Computed values

Q: What does r2SCAN+rVV10 give for a surface Mo atom (bonded to 10 Mo, and to 2 C of the adsorbate; 0.2 Å above the adsorbate-free surface's top heavy atom) beside intact adsorbed benzotriazole on bare Mo(110) (coverage 0.89 per nm²)?
A: The minimum Mo–Mo bond length is 2.69 Å, the largest bond length d(Mo–Mo) is 3.24 Å, the smallest r(Mo–C) to the adsorbed species is 2.25 Å and the max. Mo-C bond length (substrate-adsorbate) is 2.58 Å.